First-principles data

HSE06-D3(BJ) on r2SCAN+rVV10 geometries gives one He atom on suspended single-layer 1H-MoSe₂ with one upper-face Se replaced by O (in its physisorption well on the upper side) a calculated band gap at Γ for a periodic sheet of 81 atoms of 1.89 eV.

HSE06-D3(BJ) on r2SCAN+rVV10 geometries predicts that one O atom on free-standing monolayer h-BN, Stone–Wales defected (the relaxed defect's two sides differ, and one is called the upper, at its deepest site) (remark: bonds of the sheet break open; new bonds form within the sheet; the atom heals the defect) has a calculated band gap at Γ for a periodic sheet of 72 atoms of 4.94 eV.